DFT results

HSE06 run on zinc blende GaAs, Cu_{Ga}-As_{Ga} associate, in its lowest form at each charge (remark: a charge isn't stable at this strain) finished: E_f(ε) − E_f(0) for charge state q = +1 with E_F at the VBM, biaxial strain ε = +2% in the (001) plane, most favorable orientation = 78 meV